gaseous PbBr2⁻, doublet, anion of: lead dibromide | ωB97X-D3(BJ) | Hirshfeld charge on the Pb atom -0.08 e | Hirshfeld charge on each Br atom -0.46 e | Hirshfeld spin population on the Pb atom 0.89 | Hirshfeld spin population on each Br atom 0.05
gaseous PbCl4⁺, doublet, cation of: lead tetrachloride | ωB97X-D3(BJ) | Hirshfeld charge on the Pb atom 0.73 e | least positive Hirshfeld charge on one Cl atom 0.03 e | most positive Hirshfeld charge on one Cl atom 0.11 e | Hirshfeld spin population on the Pb atom 0.01 | lowest Hirshfeld spin population on one Cl atom -0.01 | highest Hirshfeld spin population on one Cl atom 0.50
gaseous Pb(OH)3⁻, singlet, anion of: trihydroxolead | ωB97X-D3(BJ) | Hirshfeld charge on the Pb atom 0.27 e | Hirshfeld charge on each hydroxo ligand -0.42 e
gaseous PbF2, name: lead difluoride | ωB97X-D3(BJ) | Hirshfeld charge on the Pb atom 0.73 e | Hirshfeld charge on each F atom -0.36 e
gaseous PbO2, name: lead dioxide | ωB97X-D3(BJ) | Hirshfeld charge on the Pb atom 0.89 e | Hirshfeld charge on each O atom -0.44 e
gaseous PbI2⁻, doublet, anion of: lead diiodide | ωB97X-D3(BJ) | Hirshfeld charge on the Pb atom -0.11 e | Hirshfeld charge on each I atom -0.45 e | Hirshfeld spin population on the Pb atom 0.87 | Hirshfeld spin population on each I atom 0.07